Computed values

Compound  Space group  System  Method  Remark  Result  experiment
Mg$_{3}$Y$_{3}$RhPd$_{2}$  P-62m, No. 189  (10-10) facet, slab thickness = 12.6 Å  HSE06  -  density of states N(E) averaged over approximately E$_{F}$ ± 0.2 eV 0.558 states/eV per atom  -
PbCd$_{2}$Se$_{3}$  C2/c, No. 15  (0 1 0) facet, slab thickness = 18.5 Å  HSE06  -  E$_{vac}$ − E$_{CBM}$ 3.90 eV  -
Co$_{3}$CuAl$_{2}$  P4mm, No. 99  -  r2SCAN  -  density of states N(E) averaged over approximately E$_{F}$ ± 0.2 eV 0.682 states/eV per atom; spin polarisation of the electronic states near the Fermi level -46.79 %; max. atomic spin moment m$_{s}$ 1.737 μ_B  -
Rh$_{4}$Co  C2/m, No. 12  -  SOGGA  -  net magnetization 0.44 Bohr magnetons per atom  -
In$_{4}$NP$_{2}$As  Pmm2, No. 25  V$_{\mathrm{In}}^{0}$ (next to 2 As and 2 P), vs. pure elements, 32 atoms/cell  LDA  doubtful: it includes the strain energy of another functional's geometry  ΔE$_{f}$ 3.55 eV  -
CuCd$_{2}$InS$_{4}$  I-42m, No. 121  (1 0 0) facet, slab thickness = 8.5 Å  PBEsol+D3  doubtful: it includes the strain energy of another functional's geometry  surface energy 1.22 J/m^2  -
Sc$_{4}$BBi$_{2}$  I4/mmm, No. 139  (0 0 1) facet, slab thickness = 15.0 Å  LDA  -  work function 2.99 eV  -
SrZr$_{2}$Pt$_{2}$  I4/mmm, No. 139  Sr$_{\mathrm{i}}^{0}$, vs. pure elements, 25 atoms/cell  PBEsol  -  ΔE$_{f}$ 3.45 eV  -
BaHf4S8  R-3m  neutral Ar interstitial, 26-atom cell, from the pure elements  r2SCAN  -  ΔE$_{f}$ 0.46 eV  -
TaBi$_{6}$O$_{12}$  R-3, No. 148  Bi$_{\mathrm{i}}^{0}$, vs. pure elements, 38 atoms/cell  PET-OMat-S (machine-learned potential)  -  ΔE$_{f}$ 0.83 eV  -
La$_{2}$Pd$_{6}$BSn  C2/m, No. 12  Kr$_{\mathrm{i}}^{0}$, 30 atoms/cell  r2SCAN  -  largest atomic shift in the host crystal 1.068 angstrom  -
Mg6SiO8  Fm-3m  Au substituting for Mg, 1 in 12  r²SCAN+D4  doubtful  total spin moment per cell 0.500 μ_B; max. atomic spin moment m$_{s}$ 0.269 μ_B  -
InGaNAs  R3m, No. 160  (11-20) facet, slab thickness = 9.3 Å  LDA  -  E$_{vac}$ − E$_{CBM}$ 4.60 eV  -
trirutile-type magnesium ditantalate  -  -  HSE06  -  lattice constant a 4.723 angstrom; length of lattice vector c 9.185 angstrom  a = 4.71, c = 9.2 Å (tetragonal, FeTa2O6 type)
Sr$_{2}$TeBr$_{2}$  P-3m1, No. 164  (11-20) facet, slab thickness = 4.7 Å  HSE12  -  E$_{vac}$ − E$_{CBM}$ 2.05 eV  -
InBN$_{2}$  I-42d, No. 122  (1 1 0) facet, slab thickness = 9.5 Å  HSEsol  -  valence band maximum below the vacuum level 5.60 eV  -
orthorhombic ZnSiN2  Pna21  Rh substituting for Zn, 1 in 8  SCAN+rVV10  -  total spin moment per cell 3 μ_B; max. atomic spin moment m$_{s}$ 1.967 μ_B  -
Ba$_{2}$CuP$_{2}$O$_{8}$  C2/m, No. 12  -  PBEsol+DMFT  not the ground state  long-time d-shell moment in the paramagnet (maximum over sites) 0.858 μ_B; largest equal-time local magnetic moment of any d shell 0.938 μ_B  -
GdFe2B2  I4/mmm  (100) surface, 5.4 Å film  PBEsol+DMFT  4f levels left out  theoretical band gap 0.00 eV  -
K$_{2}$Ag$_{2}$GeS$_{4}$  Fddd, No. 70  (0 0 1) facet, slab thickness = 10.4 Å  HSE06  -  theoretical direct gap E$_{g}$,dir 3.251 eV  -
La6RhSb2  P31m  Bi substituting for Sb, 1 in 6  HSE06  -  density of states N(E) averaged over approximately E$_{F}$ ± 0.4 eV 0.946 states/eV per atom  -
CdGa2SnO6  C2/c  (001) surface, 5.5 Å film  PBEsol  -  valence band maximum below the vacuum level 6.16 eV  -
Li$_{2}$BaCd$_{2}$SiGe  C2/m, No. 12  -  PBEsol  -  mean separation ⟨d⟩ between germanium and its 10 closest neighbors 3.006 angstrom; mean separation ⟨d⟩ between silicon and its 10 closest neighbors 2.985 angstrom  -
NiAg$_{2}$Cu$_{5}$  R3m, No. 160  Li$_{\mathrm{Cu}}$ (site 2 of 5), 20% Li substitution  LDA  -  density of states N(E) averaged over approximately E$_{F}$ ± 0.4 eV 0.456 states/eV per atom; total spin moment per cell 0.000 μ_B; max. atomic spin moment m$_{s}$ 0.000 μ_B  -